Calculated properties

- strontium aluminate (SrAl2O4) [Pnma]: r2SCAN + spin-orbit coupling energy separation of the spin-split valence bands 0.00 meV, k-linear spin-splitting coefficient of the valence band 0.00 eV Å, conduction-band spin splitting Δc 0.00 meV, spin-splitting coefficient α for conduction electrons 0.00 eV Å
- AuSbSe [Cm]: r2SCAN+rVV10 ρλ along the worst axis 54.3 ×10⁻¹⁶ Ω m²
- La2CuZn3Al4 [P-4m2]: r²SCAN mean atomic volume 19.6 Å3/atom
- Ca2CoTaO6 [P21/m]: HSE calculated min. direct gap 3.12 eV, bandgap calculated with spin–orbit coupling (SOC) 3.09 eV
- Li5V(PO4)2F2 [P21/c]: r2SCAN+U bulk modulus B0 84 GPa
- MgZnTe2 [I-42d]: r2SCAN+rVV10 shifted to the HSE06 gap static refractive index n(0) 2.49, electronic contribution to the dielectric constant 6.21, optical constant n at 589 nm 2.69, double refraction at long wavelengths 0.004, double refraction for 589 nm light 0.007, Abbe number (νd) 9.4
- RbHg2UCl6 [P-3m1]: r2SCAN+rVV10 mean Bader charge on rubidium atoms 0.86 e, mean Bader charge on mercury atoms 0.03 e, mean Bader charge on uranium atoms 2.49 e, mean Bader charge on chlorine atoms -0.57 e
- In2GeSe4 [C2/m]: r2SCAN+rVV10 shifted to the HSE06 gap static refractive index n(0) 3.64, electronic contribution to the dielectric constant 13.3, optical constant n at 589 nm 3.82, double refraction at long wavelengths 0.466, double refraction for 589 nm light 0.257, direct absorption onset at α = 1 μm⁻¹ 1.24 eV
- RhPt3 [Pm-3m]: r²SCAN mean atomic volume 15.0 Å3/atom
- Ta2BSb [P63/mmc]: r²SCAN calculated E_gap 0.00 eV
- CsTl5O8 [C2/m]: r²SCAN E above hull 35 meV per atom, cohesive energy per atom 3.26 eV per atom, mass per unit volume 9.18 g cm⁻³, energy of formation including the spin-orbit interaction -0.816 eV per atom
- K2ThGe2O6 [C2/m]: r²SCAN mean Bader atomic volume of potassium 19.9 Å3, mean Bader atomic volume of thorium 18.4 Å3, mean Bader atomic volume of germanium 11.7 Å3, mean Bader atomic volume of oxygen 17.7 Å3
- ordered LiBr0.5Cl0.5 [P-4m2]: r²SCAN DOS effective mass md* of the conduction band 0.49 m_e, CB effective density of states at room temperature 8.5e+18 cm^-3, ΔE to next CB 0.64 eV, hole effective mass 1.9 m_e, valence band DOS mass 12 m_e, effective density of states in the valence band at room temperature 1.1e+21 cm^-3
- Al5C3N [P63mc]: r²SCAN Pugh's ductility index (B/G) 1.42, longitudinal sound velocity vL 10.6 km/s, transverse wave speed cT 6.39 km/s, mean sound speed 7.07 km/s, TD 939 K, κ_min 2.6 W/(m·K)
- Ba4Zn3Si5 [P-6m2]: r²SCAN imaginary part of the interband dielectric function at 0.5 eV 17, imaginary part of the interband dielectric function at 0.75 eV 13, imaginary part of the interband dielectric function at 1 eV 7.2, imaginary part of the interband dielectric function at 1.25 eV 17, imaginary part of the interband dielectric function at 1.5 eV 14, imaginary part of the interband dielectric function at 2 eV 9.6
- CrSnF5 [Immm]: r2SCAN+U NN Cr–F separation 1.89 Å, NN Sn–F separation 2.29 Å
- NaVWO6 [Cm]: r²SCAN calculated minimum direct band gap with spin-orbit coupling 3.26 eV
- La5Pd2In [I4/mcm]: r²SCAN heat of formation -0.60 eV per atom
- orthorhombic SiS2 [Ibam]: r2SCAN + spin-orbit coupling r2SCAN band gap with spin-orbit coupling 3.13 eV
- TiFe2Co [F-43m]: r²SCAN ε1 at 633 nm 8.4, imaginary dielectric function ε2(633 nm) 26
- Co2Rh2Pt [C2/m]: r²SCAN size of the spin moment per cobalt atom with spin-orbit interaction included 2.21 Bohr magnetons, size of the spin moment per rhodium atom with spin-orbit interaction included 0.79 Bohr magnetons, size of the spin moment per platinum atom with spin-orbit interaction included 0.35 Bohr magnetons, net spin moment μS from a spin-orbit calculation 6.03 μB per formula unit
- Pt5InGa [P4/mmm]: r²SCAN spectral width of the indefinite-permittivity range 0.00 eV, mean interband ε″ (800–2500 nm) 35
- La2MnCrO6 [P-1]: r2SCAN+U number of electrons in occupied 5d states per La atom 1.1, centroid of the occupied La 5d PDOS (E_VBM = 0) -3.84 eV, number of electrons in occupied 4f states per La atom 0.2, centroid of the occupied La 4f PDOS (E_VBM = 0) -2.86 eV, number of electrons in occupied 3d states per Mn atom 4.9, centroid of the occupied Mn 3d PDOS (E_VBM = 0) -4.03 eV
- NbMo4 [C2/m]: r²SCAN number of electrons in occupied 4d states per Nb atom 4.2, niobium 4d band centre (filled states only, Fermi level at zero) -2.41 eV, number of electrons in occupied 4d states per Mo atom 5.1, molybdenum 4d band centre (filled states only, Fermi level at zero) -2.69 eV